{"compound": "C10H8N2S2", "space_group": "P2_1/c", "method": "r2SCAN+rVV10", "directionally averaged hole effective mass (harmonic mean) [m_0]": 1.208}
{"compound": "Al2Te2ClBr", "space_group": "Cm", "method": "r2SCAN+rVV10+SOC", "directionally averaged hole effective mass (harmonic mean) [m_0]": 0.518}
{"compound": "CaAl2S4 (calcium thioaluminate)", "space_group": "I422", "system": "ε_[100] = +0.8%, uniaxial", "method": "TASK", "remark": "doubtful", "directionally averaged hole effective mass (harmonic mean) [m_0]": 1.149}
{"compound": "Pd2PtCd2S8", "space_group": "C2/m", "method": "PBEsol", "directionally averaged hole effective mass (harmonic mean) [m_0]": 1.041}
{"compound": "Ga6AlPSb6", "space_group": "Imm2", "system": "(001) biaxial strain, ε_∥ = -3%, ε_⊥ = 0", "method": "r2SCAN", "directionally averaged hole effective mass (harmonic mean) [m_0]": 0.181, "E(ε) − E(0) [meV per atom]": 22.10, "average in-plane normal stress (+ tensile, − compressive) [GPa]": -4.599}
{"compound": "C2Cl4N3P", "space_group": "Cmcm", "system": "+1% biaxial strain in the (001) plane", "method": "SCAN+rVV10", "directionally averaged hole effective mass (harmonic mean) [m_0]": 2.306}
{"compound": "MgCl2 (anhydrous magnesium chloride)", "system": "nanosheet, biaxially strained in plane by +0.5%", "method": "WC", "directionally averaged hole effective mass (harmonic mean) [m_0]": 0.982, "E(ε) − E(0) [meV per atom]": 0.296, "average in-plane stress σ_2D (+ tensile, − compressive) [N/m]": 0.242}
{"compound": "KSc2NbO6", "space_group": "C2/m", "method": "r2SCAN", "remark": "doubtful", "directionally averaged hole effective mass (harmonic mean) [m_0]": 2.408}
{"compound": "CuPt-ordered GaP0.5As0.5", "space_group": "R3m", "system": "external pressure of 0.5 GPa", "method": "PBEsol", "directionally averaged hole effective mass (harmonic mean) [m_0]": 0.144}
{"compound": "C20H10I8O4", "space_group": "P-1", "method": "rVV10", "remark": "doubtful", "directionally averaged hole effective mass (harmonic mean) [m_0]": 1.581}
{"compound": "C2H6Hg", "space_group": "P21/c", "system": "+3.38% shear strain between [001] and [010]", "method": "r2SCAN+D3(BJ)-ATM", "remark": "doubtful", "directionally averaged hole effective mass (harmonic mean) [m_0]": 1.280}
{"compound": "CO2 (carbon dioxide)", "space_group": "P4_2/mnm", "method": "mBEEF", "remark": "doubtful", "directionally averaged hole effective mass (harmonic mean) [m_0]": 3.127}
{"compound": "C12H10Cl2HgN2O4", "space_group": "P-1", "method": "HSE06+D3", "remark": "doubtful", "directionally averaged hole effective mass (harmonic mean) [m_0]": 2.649}
{"compound": "LaKF4", "space_group": "P4/mmm", "system": "on the lattice of LaAgF4", "method": "r2SCAN", "remark": "doubtful", "directionally averaged hole effective mass (harmonic mean) [m_0]": 2.568}
{"compound": "C5FeO5", "space_group": "C2/c", "system": "at 4 GPa", "method": "r2SCAN+rVV10", "remark": "doubtful", "directionally averaged hole effective mass (harmonic mean) [m_0]": 5.189}
{"compound": "ordered Mg0.8Hg0.2S", "space_group": "R-3m", "method": "PBEsol", "directionally averaged hole effective mass (harmonic mean) [m_0]": 0.613}
{"compound": "KAlO2 (potassium metaaluminate)", "space_group": "Pbca", "system": "-1.6% isotropic strain within the (001) plane", "method": "PBEsol", "remark": "doubtful", "directionally averaged hole effective mass (harmonic mean) [m_0]": 3.316}
{"compound": "SrAuO2", "space_group": "C2/m", "system": "ε_[010] = -1%, uniaxial", "method": "PBEsol", "remark": "doubtful", "directionally averaged hole effective mass (harmonic mean) [m_0]": 1.349}
{"compound": "AuS2I", "space_group": "C222_1", "method": "SCAN+rVV10", "remark": "doubtful", "directionally averaged hole effective mass (harmonic mean) [m_0]": 0.595}
{"compound": "C5H4N2O3S2", "space_group": "P-1", "method": "rVV10", "remark": "doubtful", "directionally averaged hole effective mass (harmonic mean) [m_0]": 1.866}
{"compound": "CsRbWO4", "space_group": "I-4", "system": "cell parameters taken from CsRbOsO4", "method": "SCAN+rVV10", "remark": "doubtful", "directionally averaged hole effective mass (harmonic mean) [m_0]": 5.266}
{"compound": "ordered Al0.5Ga0.5N", "space_group": "P3m1", "system": "ε_[11-20] = +2.4%, uniaxial", "method": "PBEsol", "directionally averaged hole effective mass (harmonic mean) [m_0]": 0.586, "E(ε) − E(0) [meV per atom]": 5.420, "uniaxial tensile stress (negative in compression) [GPa]": 6.627}
{"compound": "LaYbSe2S", "space_group": "Cmc2_1", "system": "ε_[010] = +1.5%, uniaxial", "method": "PBEsol", "remark": "4f levels left out", "directionally averaged hole effective mass (harmonic mean) [m_0]": 0.482, "E(ε) − E(0) [meV per atom]": 0.906, "uniaxial tensile stress (negative in compression) [GPa]": 0.818}
{"compound": "O", "space_group": "C2/m", "method": "rev-vdW-DF2", "remark": "doubtful", "directionally averaged hole effective mass (harmonic mean) [m_0]": 2.160}
{"compound": "RaZn2P2", "space_group": "P-3m1", "method": "TM", "directionally averaged hole effective mass (harmonic mean) [m_0]": 0.222}
{"compound": "InSbS2", "space_group": "C2/m", "method": "MS2", "remark": "doubtful", "directionally averaged hole effective mass (harmonic mean) [m_0]": 0.309}
{"compound": "Mo2S2SeTe", "system": "nanosheet, biaxially strained in plane by +0.8%", "method": "PBEsol", "remark": "doubtful", "directionally averaged hole effective mass (harmonic mean) [m_0]": 0.673}
{"compound": "BaFeTeO6", "space_group": "P312", "method": "r2SCAN", "directionally averaged hole effective mass (harmonic mean) [m_0]": 3.947, "shear modulus (VRH average) [GPa]": 45.83, "modulus of elasticity (Hill average) [GPa]": 120.0, "stiffness matrix element C11 [GPa]": 221.6, "stiffness matrix element C12 [GPa]": 99.91, "stiffness matrix element C13 [GPa]": 56.70}
{"compound": "Sn2Zn4SSe5", "space_group": "Cm", "method": "r2SCAN", "directionally averaged hole effective mass (harmonic mean) [m_0]": 0.845}
{"compound": "Cd2SiTe4", "space_group": "I-42m", "method": "mBEEF", "directionally averaged hole effective mass (harmonic mean) [m_0]": 0.555}
{"compound": "ZnN6", "space_group": "C2", "system": "external pressure of 6 GPa", "method": "LDA", "remark": "doubtful", "directionally averaged hole effective mass (harmonic mean) [m_0]": 1.463}
{"compound": "RbLi2BrCl2", "space_group": "Immm", "method": "LDA", "remark": "doubtful", "directionally averaged hole effective mass (harmonic mean) [m_0]": 1.004}